According to ωB97X-D3(BJ), gaseous CMe2⁺ (doublet, cation of: dimethylcarbon) has a Hirshfeld partial charge on the central carbon atom of 0.27 e, a Hirshfeld partial charge on each Me ligand of 0.37 e, a Hirshfeld spin population on the central C atom of 0.71 and a Hirshfeld spin density on each methyl ligand of 0.14.